In4Ga4As3P5 (Amm2) was studied in DFT-PBE, where its formation energy per atom equals -0.3 eV per atom.
A sheet of HfZrSe2Te2 (P2/m) (1 layer) was studied in DFT-r2SCAN (remark: doubtful: it includes the strain energy of another functional's geometry), where its formation energy per atom equals -1.3 eV per atom.
Within SevenNet-l3i5 (machine-learned potential), Hf3CoNiSi3 (Cmc21) is found to have a formation energy per atom of -0.9 eV per atom.
Within DFT-PBE, Li5Sn2 (R-3m) is found to have a formation energy per atom of -0.4 eV per atom. As measured, Li5Sn2 (R-3m) has a formation enthalpy of -282 kJ/mol (δ).